Computed values

ordered LaCdSi₀.₂₅Ge₀.₇₅ in C2 by DFT-PBEsol => Cd-site bond length averaged over the 3 nearest neighbours 2.603 Å